Relaxed structures from a DFT study of these cases:
- C on O's site with added H near the interface of amorphous SiO2 on β-Ga2O3(-201)
- C on O's site near the interface of amorphous SiO2 on β-Ga2O3(-201)

They can include metastable forms and reference structures, such as a clean host or a free molecule. Learned potentials proposed many of the starting structures, and made any amorphous part.

A periodic cell (CGa60HO155Si33, charge +1), relaxed in HSE06:
250
Lattice="10.5862 0 0 0.3246 10.5813 0 0 0 27.0751" pbc="T T T"
Ga 4.096 6.823 0.307
Ga 7.986 0.594 0.354
Ga 10.251 2.899 0.651
Ga 1.751 4.76 0.686
O 9.764 1.12 0.831
O 3.5 5.162 0.851
O 5.811 7.175 0.913
O 8.038 9.401 0.885
O 8.972 6.551 1.049
O 1.412 3.031 1.123
O 2.053 0.325 1.211
Ga 6.37 8.84 1.307
O 10.758 8.891 1.256
O 6.928 1.641 1.39
O 3.025 7.994 1.376
O 4.102 2.381 1.483
O 6.282 4.48 1.472
O 5.125 10.107 1.521
O 9.056 3.871 1.576
O 0.822 5.974 1.684
Ga 4.548 4.085 2.221
Ga 0.134 0.084 2.266
Ga 5.308 1.213 2.317
Ga 7.427 3.229 2.284
Ga 6.568 6.108 2.336
Ga 9.025 8.459 2.258
Ga 2.46 2.095 2.403
Ga 1.47 7.544 2.416
Ga 3.508 9.607 2.399
Ga 9.679 5.466 2.531
O 7.187 8.012 2.966
O 9.51 10.055 3.244
O 0.765 1.527 3.304
O 1.694 9.306 3.32
O 3.45 0.736 3.447
O 2.965 3.673 3.406
O 5.068 5.679 3.394
O 10.036 7.289 3.406
O 5.773 2.87 3.451
O 7.949 5.347 3.453
O 6.349 0.11 3.62
O 8.517 2.279 3.64
O 10.694 4.383 3.743
O 4.514 8.544 3.674
O 2.306 6.529 3.781
Ga 8.019 0.606 4.145
Ga 10.208 2.681 4.196
Ga 1.824 4.816 4.219
Ga 4.027 6.876 4.247
Ga 6.173 9.059 4.23
Ga 1.536 9.401 5.205
Ga 3.372 0.931 5.28
Ga 5.596 3.053 5.261
Ga 7.772 5.211 5.284
Ga 9.94 7.301 5.265
O 5.053 1.385 5.843
O 1.033 7.747 5.84
O 7.279 3.549 5.854
O 9.448 5.651 5.914
O 3.195 9.835 5.854
O 0.054 0.017 5.993
O 7.881 0.7 6.023
O 6.585 6.39 6.045
O 8.727 8.48 5.973
O 2.217 2.119 6.085
O 10.066 2.799 6.073
O 4.445 4.222 6.103
O 1.663 4.901 6.092
O 3.849 7.019 6.096
O 6.009 9.157 6.058
Ga 9.397 10.023 6.99
Ga 6.076 0.356 7.081
Ga 0.658 1.536 7.087
Ga 8.281 2.438 7.075
Ga 2.864 3.65 7.078
Ga 10.486 4.525 7.096
Ga 5.046 5.779 7.082
Ga 2.071 6.659 7.065
Ga 7.205 7.909 7.062
Ga 4.229 8.793 7.08
O 6.663 1.934 8.035
O 7.637 9.655 8.011
O 9.482 1.17 8.078
O 3.262 5.405 8.082
O 5.45 7.579 8.074
O 2.701 8.179 8.13
O 4.861 10.333 8.129
O 1.049 3.297 8.155
O 8.926 3.943 8.178
O 0.538 6.045 8.155
O 10.445 8.872 8.165
O 1.673 0.467 8.345
O 3.834 2.6 8.372
O 6.06 4.755 8.376
O 8.213 6.822 8.359
Ga 9.932 7.251 8.825
Ga 1.492 9.361 8.847
Ga 3.356 0.915 8.946
Ga 5.504 3.082 8.93
Ga 7.759 5.13 8.922
Ga 7.638 9.745 9.85
Ga 3.064 5.57 9.899
Ga 5.239 7.811 9.894
Ga 9.331 1.221 9.974
Ga 0.869 3.42 10.011
H 7.323 2.63 10.163
O 9.385 9.997 10.259
O 4.709 6.147 10.443
O 6.604 0.701 10.547
O 6.953 8.168 10.451
O 0.39 1.758 10.589
O 2.517 3.964 10.596
O 2 6.813 10.749
O 9.779 7.237 10.71
O 1.359 9.421 10.709
O 3.205 1.148 10.792
C 7.597 1.779 10.777
O 5.279 3.388 10.788
O 4.226 9.043 10.757
O 7.608 5.129 10.851
O 10.289 4.53 11.034
Ga 7.947 7.072 11.619
Ga 5.607 5.055 11.665
Ga 0.507 6.171 11.653
Ga 2.693 8.399 11.72
Ga 10.258 9.136 11.652
Ga 3.628 2.861 11.83
Ga 1.458 0.747 11.872
Ga 4.533 10.491 12.104
Ga 8.751 4.27 12.184
Ga 6.57 1.996 12.449
O 8.627 8.673 12.481
O 6.333 6.501 12.609
O 10.371 0.159 12.666
O 4.834 1.574 12.747
O 2.852 10.035 12.744
O 4.204 4.458 12.847
O 1.999 2.332 12.858
O 0.659 7.861 12.853
O 1.403 5.19 13.004
O 8.915 5.984 13.039
O 3.604 7.319 13.011
O 5.683 9.403 13.17
O 9.688 2.987 13.289
O 7.056 3.688 13.343
O 7.515 0.706 13.633
Ga 9.267 1.214 13.57
Ga 0.881 3.531 13.639
Ga 3.081 5.696 13.582
Ga 7.448 9.485 13.576
Ga 5.335 7.651 13.7
Si 8.391 6.63 14.502
Si 0.545 7.896 14.482
O 7.33 7.862 14.552
Si 7.01 3.936 14.989
O 0.874 9.398 14.966
O 1.617 6.844 15.068
O 9.74 7.321 15.09
O 7.816 5.316 15.285
O 0.736 4.155 15.364
O 4.806 7.27 15.397
O 9.4 0.605 15.55
O 5.509 4.024 15.581
O 7.685 2.609 15.65
O 3.119 5.158 15.655
Si 1.47 5.455 15.925
Si 0.59 10.473 16.121
O 1.269 1.132 16.323
Si 8.149 1.302 16.463
O 3.27 2.811 16.461
Si 4.164 4.142 16.454
Si 4.87 8.051 16.766
O 3.943 9.406 16.84
O 6.967 0.293 16.879
O 6.409 8.474 17.127
O 0.883 5.856 17.342
Si 2.191 2.016 17.356
O 0.464 9.615 17.451
O 8.963 1.692 17.775
O 4.444 4.621 17.97
O 4.279 7.181 18.013
Si 6.8 9.758 18.01
O 8.118 4.117 18.205
O 3.113 1.081 18.263
Si 3.854 10.121 18.305
O 1.317 2.935 18.356
Si 10.76 6.25 18.746
O 9.143 6.406 18.728
Si 4.874 5.941 18.847
O 6.481 6.104 18.814
O 5.415 10.116 18.82
Si 8.479 2.719 18.922
Si 1.001 9.215 18.939
O 8.031 9.491 19.024
Si 7.903 5.441 19.124
O 2.588 9.468 19.106
O 0.778 7.652 19.21
O 7.101 2.174 19.575
O 0.574 5.064 19.745
Si 0.653 3.454 19.759
O 9.748 2.84 19.898
O 10.568 10.074 19.861
Si 9.019 9.769 20.292
O 4.313 5.934 20.355
O 7.897 4.94 20.654
O 8.104 0.425 21.116
Si 6.946 1.534 21.071
O 1.449 3.061 21.072
O 5.49 0.873 21.273
O 9.122 8.525 21.315
O 3.324 10.282 21.724
Si 7.297 4.334 22.041
Si 4.402 5.598 21.961
O 7.323 2.716 22.095
Si 4.148 0.807 22.178
O 3.565 2.292 22.209
O 5.738 4.717 22.163
Si 2.365 3.336 22.37
O 3.048 4.797 22.357
O 0.9 8.785 22.539
Si 9.843 8.635 22.775
Si 2.176 9.777 22.823
O 4.531 6.881 22.934
O 8.268 4.907 23.18
O 1.207 0.588 23.29
O 9.285 9.983 23.49
O 9.341 7.321 23.571
O 4.587 0.482 23.692
O 1.474 3.095 23.723
O 3.077 9.186 24.017
Si 8.278 6.213 24.136
O 6.747 6.652 24.241
Si 0.92 1.717 24.385
Si 5.233 7.171 24.401
O 9.926 1.591 24.708
O 5.524 8.748 24.7
Si 4.41 9.884 24.657
Si 8.998 0.237 24.874
O 7.68 0.722 25.634
O 8.715 5.796 25.612
O 4.296 6.64 25.585
O 1.654 1.422 25.809
O 9.924 9.701 25.903
O 4.068 10.483 26.119
O 0.229 7.228 26.301
O 1.797 9.37 26.315
Si 2.243 0.165 26.659
O 10.703 4.631 26.71
Si 0.366 8.777 26.684
Si 9.789 6.04 26.769

A periodic cell (CGa60HO155Si33, net moment 1 μB), relaxed in HSE06:
250
Lattice="10.5862 0 0 0.3246 10.5813 0 0 0 27.0751" pbc="T T T"
Ga 4.103 6.838 0.316
Ga 7.992 0.6 0.373
Ga 10.26 2.901 0.67
Ga 1.755 4.77 0.697
O 9.775 1.12 0.836
O 3.507 5.17 0.838
O 5.821 7.184 0.916
O 8.043 9.405 0.898
O 1.428 3.032 1.111
O 8.969 6.545 1.052
O 2.067 0.328 1.21
Ga 6.376 8.847 1.337
O 10.761 8.895 1.263
O 6.935 1.649 1.401
O 3.033 8.006 1.381
O 4.113 2.385 1.486
O 6.29 4.482 1.472
O 5.133 10.117 1.528
O 9.061 3.874 1.582
O 0.825 5.991 1.682
Ga 4.555 4.093 2.222
Ga 0.145 0.085 2.281
Ga 5.316 1.22 2.339
Ga 7.435 3.238 2.305
Ga 6.577 6.109 2.339
Ga 9.03 8.471 2.278
Ga 2.472 2.103 2.409
Ga 1.48 7.552 2.429
Ga 3.521 9.616 2.418
Ga 9.683 5.475 2.545
O 7.198 8.013 2.977
O 0.777 1.538 3.296
O 1.705 9.316 3.324
O 9.518 10.065 3.255
O 2.969 3.69 3.392
O 5.069 5.687 3.383
O 10.035 7.296 3.415
O 3.47 0.747 3.459
O 5.78 2.875 3.46
O 7.95 5.334 3.457
O 6.368 0.104 3.63
O 8.532 2.277 3.646
O 10.716 4.381 3.725
O 4.538 8.541 3.67
O 2.319 6.534 3.78
Ga 8.031 0.611 4.176
Ga 10.222 2.688 4.206
Ga 1.837 4.822 4.235
Ga 4.04 6.879 4.261
Ga 6.189 9.057 4.258
Ga 1.545 9.413 5.223
Ga 3.401 0.932 5.305
Ga 5.599 3.068 5.273
Ga 7.778 5.218 5.302
Ga 9.935 7.325 5.286
O 1.036 7.759 5.839
O 3.22 9.828 5.836
O 5.086 1.394 5.859
O 7.287 3.545 5.859
O 9.468 5.653 5.881
O 0.057 0.03 5.988
O 7.889 0.715 6.048
O 6.589 6.407 6.034
O 8.729 8.514 5.994
O 2.244 2.134 6.08
O 10.09 2.809 6.071
O 4.441 4.241 6.086
O 1.677 4.909 6.095
O 3.853 7.022 6.1
O 6.021 9.161 6.077
Ga 9.399 10.046 7.035
Ga 6.09 0.361 7.12
Ga 0.684 1.547 7.083
Ga 8.298 2.452 7.094
Ga 2.878 3.664 7.104
Ga 10.499 4.542 7.106
Ga 5.051 5.787 7.09
Ga 2.079 6.663 7.079
Ga 7.204 7.93 7.094
Ga 4.234 8.797 7.112
O 9.521 1.187 8.071
O 6.721 1.903 8.126
O 8.927 3.982 8.131
O 3.27 5.41 8.106
O 0.535 6.077 8.123
O 5.451 7.555 8.083
O 2.69 8.189 8.105
O 7.615 9.69 8.079
O 4.853 10.351 8.107
O 1.079 3.311 8.162
O 10.433 8.928 8.216
O 1.71 0.462 8.304
O 6.08 4.731 8.337
O 8.246 6.833 8.297
O 3.883 2.608 8.365
Ga 9.941 7.277 8.826
Ga 7.762 5.17 8.904
Ga 1.515 9.376 8.856
Ga 3.37 0.934 8.959
Ga 5.545 3.078 8.957
Ga 5.28 7.697 9.935
Ga 9.424 1.261 9.96
H 7.675 2.939 10.037
Ga 0.945 3.393 10.044
Ga 3.112 5.53 9.95
Ga 7.482 9.816 9.952
O 6.994 8.103 10.416
O 9.236 10.132 10.358
O 0.528 1.691 10.546
O 4.79 6.014 10.465
O 2.611 3.898 10.611
O 9.822 7.259 10.685
O 4.205 8.936 10.682
O 1.333 9.386 10.694
O 3.226 1.144 10.78
O 5.464 3.269 10.831
O 7.627 5.24 10.785
O 2.029 6.761 10.775
O 6.061 0.358 10.87
C 8.164 2.436 10.861
O 10.351 4.512 10.996
Ga 7.977 7.021 11.598
Ga 10.242 9.145 11.62
Ga 0.494 6.154 11.669
Ga 2.714 8.38 11.722
Ga 5.706 4.967 11.766
Ga 1.518 0.717 11.906
Ga 3.619 2.807 11.95
Ga 4.689 10.47 11.945
Ga 6.479 1.863 12.031
Ga 8.72 4.086 12.049
O 8.658 8.617 12.474
O 6.355 6.482 12.641
O 10.409 0.147 12.658
O 2.956 10.016 12.674
O 4.811 1.59 12.796
O 4.205 4.434 12.843
O 0.678 7.847 12.839
O 1.981 2.319 12.907
O 1.405 5.171 13.027
O 8.938 5.907 12.97
O 3.627 7.3 13.02
O 6.97 3.703 13.226
O 5.679 9.372 13.19
O 7.529 0.709 13.403
O 9.702 2.987 13.371
Ga 9.257 1.223 13.491
Ga 7.452 9.48 13.501
Ga 3.088 5.682 13.558
Ga 0.862 3.527 13.689
Ga 5.361 7.636 13.719
Si 8.385 6.575 14.42
Si 0.531 7.87 14.46
O 7.364 7.85 14.531
Si 6.962 3.905 14.86
O 9.747 7.233 15.044
O 0.831 9.378 14.96
O 1.631 6.865 15.08
O 7.781 5.273 15.208
O 0.747 4.163 15.414
O 4.821 7.244 15.414
O 9.338 0.566 15.52
O 7.632 2.575 15.549
O 5.487 4 15.541
O 3.124 5.165 15.652
Si 1.482 5.478 15.928
Si 0.533 10.466 16.093
O 1.207 1.138 16.298
Si 8.102 1.308 16.402
O 3.244 2.81 16.446
Si 4.16 4.13 16.423
Si 4.859 8.041 16.766
O 3.922 9.391 16.832
O 6.925 0.31 16.871
O 6.389 8.477 17.148
Si 2.146 2.019 17.318
O 0.908 5.888 17.355
O 0.433 9.625 17.443
O 8.921 1.721 17.713
O 4.451 4.608 17.948
O 4.257 7.177 18.018
Si 6.769 9.781 18.002
O 3.055 1.074 18.23
O 8.078 4.128 18.194
O 1.293 2.941 18.34
Si 3.822 10.123 18.283
Si 10.746 6.262 18.736
O 9.126 6.41 18.708
Si 4.857 5.928 18.829
O 6.461 6.117 18.827
O 5.379 10.142 18.811
Si 8.448 2.72 18.88
Si 0.974 9.224 18.923
O 7.998 9.522 19.029
Si 7.885 5.452 19.11
O 2.563 9.466 19.097
O 0.74 7.667 19.226
O 7.085 2.165 19.56
Si 0.621 3.457 19.733
O 0.539 5.068 19.738
O 9.717 2.835 19.86
O 10.547 10.088 19.855
O 4.291 5.91 20.342
Si 9 9.784 20.285
O 7.893 4.957 20.647
O 8.098 0.436 21.128
Si 6.939 1.539 21.06
O 1.403 3.07 21.062
O 5.487 0.872 21.279
O 9.102 8.539 21.312
O 3.317 10.271 21.714
Si 4.389 5.589 21.945
Si 7.292 4.343 22.026
O 7.316 2.726 22.08
Si 4.131 0.809 22.161
O 3.538 2.29 22.158
O 5.73 4.718 22.156
Si 2.34 3.333 22.345
O 3.034 4.79 22.349
O 0.886 8.784 22.532
Si 9.827 8.642 22.768
Si 2.164 9.773 22.811
O 4.519 6.87 22.925
O 8.257 4.909 23.176
O 1.196 0.587 23.273
O 9.279 9.985 23.499
O 9.328 7.325 23.563
O 4.543 0.51 23.69
O 1.474 3.087 23.714
O 3.061 9.186 24.011
Si 8.272 6.213 24.134
O 6.74 6.649 24.245
Si 0.926 1.708 24.38
Si 5.227 7.18 24.385
O 5.526 8.764 24.636
Si 4.398 9.887 24.64
O 9.934 1.586 24.716
Si 9 0.236 24.885
O 7.686 0.727 25.648
O 8.719 5.797 25.608
O 4.298 6.678 25.586
O 1.675 1.407 25.794
O 9.925 9.698 25.908
O 4.075 10.456 26.118
O 0.224 7.23 26.303
O 1.796 9.366 26.32
Si 2.254 0.155 26.662
O 10.706 4.634 26.716
Si 0.365 8.777 26.694
Si 9.788 6.038 26.775

A periodic cell (CGa60HO155Si33, net moment 1 μB), relaxed in HSE06:
250
Lattice="10.5862 0 0 0.3246 10.5813 0 0 0 27.0751" pbc="T T T"
Ga 4.109 6.837 0.307
Ga 7.997 0.598 0.371
Ga 10.264 2.9 0.661
Ga 1.76 4.769 0.691
O 9.78 1.119 0.837
O 3.512 5.17 0.836
O 5.825 7.179 0.916
O 8.048 9.403 0.9
O 1.431 3.033 1.112
O 8.974 6.543 1.052
O 2.071 0.328 1.214
Ga 6.381 8.842 1.333
O 10.763 8.893 1.263
O 6.942 1.644 1.407
O 3.041 8.003 1.378
O 4.119 2.384 1.488
O 6.295 4.478 1.473
O 5.139 10.114 1.53
O 9.069 3.869 1.584
O 0.832 5.987 1.683
Ga 4.559 4.092 2.22
Ga 0.151 0.084 2.277
Ga 5.32 1.217 2.339
Ga 7.441 3.235 2.303
Ga 6.583 6.106 2.339
Ga 9.037 8.467 2.276
Ga 2.476 2.101 2.408
Ga 1.49 7.547 2.423
Ga 3.527 9.612 2.415
Ga 9.691 5.471 2.541
O 7.204 8.008 2.977
O 0.784 1.535 3.298
O 1.713 9.31 3.321
O 9.524 10.062 3.253
O 2.976 3.687 3.394
O 5.076 5.682 3.386
O 10.04 7.29 3.416
O 3.478 0.745 3.461
O 5.786 2.872 3.462
O 7.956 5.33 3.458
O 6.369 0.101 3.634
O 8.535 2.277 3.651
O 0.136 4.382 3.729
O 4.542 8.536 3.671
O 2.326 6.53 3.78
Ga 8.035 0.608 4.168
Ga 10.227 2.688 4.2
Ga 1.844 4.82 4.238
Ga 4.046 6.874 4.263
Ga 6.194 9.05 4.256
Ga 1.558 9.4 5.216
Ga 3.418 0.924 5.306
Ga 5.606 3.064 5.272
Ga 7.786 5.213 5.301
Ga 9.946 7.311 5.285
O 1.045 7.75 5.839
O 3.229 9.822 5.838
O 5.099 1.391 5.869
O 7.294 3.541 5.864
O 9.474 5.642 5.891
O 0.07 0.021 5.975
O 7.896 0.706 6.042
O 6.598 6.398 6.04
O 8.734 8.499 5.987
O 2.267 2.13 6.086
O 10.101 2.805 6.069
O 4.454 4.234 6.097
O 1.689 4.903 6.101
O 3.861 7.011 6.103
O 6.024 9.149 6.077
Ga 9.41 10.027 7.007
Ga 6.101 0.353 7.123
Ga 0.705 1.538 7.063
Ga 8.308 2.449 7.082
Ga 2.896 3.658 7.118
Ga 10.511 4.536 7.113
Ga 5.063 5.778 7.098
Ga 2.088 6.653 7.082
Ga 7.209 7.92 7.098
Ga 4.244 8.789 7.111
O 9.533 1.173 8.035
O 3.28 5.4 8.115
O 0.541 6.074 8.13
O 5.453 7.54 8.088
O 2.701 8.18 8.102
O 7.616 9.676 8.07
O 4.858 10.347 8.108
O 6.762 1.884 8.151
O 1.091 3.308 8.164
O 8.941 3.958 8.157
O 10.446 8.921 8.2
O 1.715 0.46 8.302
O 6.102 4.723 8.346
O 8.259 6.825 8.301
O 3.912 2.605 8.383
Ga 9.951 7.28 8.838
Ga 1.528 9.367 8.848
Ga 7.782 5.167 8.915
Ga 3.377 0.932 8.966
Ga 5.585 3.063 8.968
Ga 9.445 1.199 9.881
Ga 5.267 7.666 9.943
Ga 7.456 9.802 9.943
Ga 0.929 3.404 10.044
Ga 3.126 5.505 9.962
O 9.223 10.089 10.316
H 7.939 3.061 10.426
O 6.984 8.084 10.396
O 0.509 1.699 10.529
O 4.807 5.973 10.474
O 2.608 3.876 10.615
O 9.823 7.267 10.698
O 4.193 8.907 10.687
O 1.329 9.375 10.683
O 6.011 0.334 10.844
O 3.195 1.127 10.785
O 5.562 3.244 10.84
O 7.657 5.224 10.811
O 2.039 6.75 10.763
O 10.339 4.541 10.985
C 8.251 2.232 11.054
Ga 7.952 7.063 11.624
Ga 10.231 9.128 11.616
Ga 0.517 6.162 11.674
Ga 2.701 8.359 11.727
Ga 5.712 4.942 11.812
Ga 1.492 0.691 11.901
Ga 6.4 1.813 12.023
Ga 3.553 2.793 11.986
Ga 4.659 10.438 11.95
Ga 8.745 4.256 12.144
O 8.627 8.653 12.469
O 10.354 0.171 12.599
O 6.347 6.494 12.64
O 2.93 9.994 12.677
O 4.749 1.577 12.8
O 4.187 4.414 12.842
O 0.674 7.847 12.84
Ga 9.077 1.403 12.851
O 1.933 2.299 12.913
O 1.41 5.151 13.024
O 8.94 5.984 13.006
O 3.628 7.279 13.015
O 6.988 3.757 13.224
O 5.685 9.374 13.19
O 9.679 3.078 13.336
O 7.476 0.732 13.414
Ga 3.083 5.674 13.594
Ga 7.462 9.511 13.559
Ga 0.847 3.519 13.723
Ga 5.352 7.648 13.726
Si 8.388 6.609 14.479
Si 0.54 7.893 14.472
O 7.361 7.871 14.558
Si 6.978 3.903 14.88
O 0.852 9.396 14.939
O 1.633 6.858 15.067
O 9.757 7.263 15.077
O 7.787 5.287 15.228
O 0.73 4.178 15.43
O 4.812 7.256 15.416
O 5.482 3.995 15.528
O 9.246 0.403 15.648
O 7.641 2.577 15.553
O 3.12 5.157 15.65
Si 1.478 5.488 15.943
Si 0.476 10.45 16.099
O 1.138 1.15 16.3
Si 8.09 1.281 16.404
O 3.217 2.804 16.447
Si 4.156 4.109 16.423
Si 4.843 8.049 16.775
O 3.896 9.388 16.849
O 6.841 0.369 16.901
O 6.367 8.5 17.157
Si 2.1 2.01 17.308
O 0.914 5.913 17.366
O 0.517 9.555 17.43
O 8.88 1.733 17.728
O 4.458 4.596 17.941
O 4.242 7.162 18.009
Si 6.735 9.813 18.01
O 3.003 1.062 18.224
O 8.064 4.15 18.197
O 1.271 2.948 18.34
Si 3.796 10.121 18.3
O 9.125 6.426 18.713
Si 4.854 5.922 18.822
O 6.455 6.134 18.824
Si 10.745 6.269 18.753
O 5.348 10.149 18.835
Si 8.42 2.737 18.882
Si 0.989 9.206 18.933
O 7.976 9.545 19.025
Si 7.88 5.471 19.114
O 2.574 9.448 19.149
O 0.746 7.656 19.276
O 7.054 2.206 19.58
Si 0.599 3.454 19.734
O 0.528 5.065 19.743
O 10.541 10.091 19.825
O 9.691 2.849 19.867
O 4.29 5.898 20.336
Si 8.995 9.804 20.265
O 7.881 4.98 20.653
O 8.112 0.464 21.111
Si 6.941 1.557 21.07
O 1.382 3.068 21.066
O 5.5 0.871 21.307
O 9.093 8.564 21.304
O 3.321 10.278 21.724
Si 4.384 5.588 21.941
Si 7.29 4.354 22.029
O 3.535 2.298 22.141
O 7.321 2.737 22.098
Si 4.131 0.819 22.166
O 5.726 4.72 22.167
Si 2.333 3.337 22.337
O 3.026 4.794 22.344
O 0.881 8.797 22.526
Si 9.822 8.66 22.755
Si 2.162 9.781 22.809
O 4.513 6.873 22.918
O 8.258 4.924 23.176
O 1.191 0.592 23.276
O 9.279 10.003 23.495
O 9.323 7.345 23.557
O 4.52 0.534 23.706
O 1.48 3.091 23.717
O 3.051 9.192 24.016
Si 8.271 6.23 24.127
O 6.738 6.66 24.245
Si 0.931 1.714 24.383
Si 5.224 7.188 24.373
O 5.521 8.774 24.618
Si 4.39 9.894 24.64
O 9.941 1.593 24.733
Si 9.002 0.244 24.885
O 8.72 5.811 25.602
O 4.299 6.689 25.58
O 7.689 0.733 25.651
O 1.684 1.411 25.797
O 9.92 9.699 25.908
O 4.078 10.447 26.127
O 0.23 7.23 26.305
O 1.794 9.37 26.325
Si 2.256 0.157 26.664
O 10.706 4.635 26.714
Si 0.364 8.779 26.692
Si 9.789 6.041 26.768
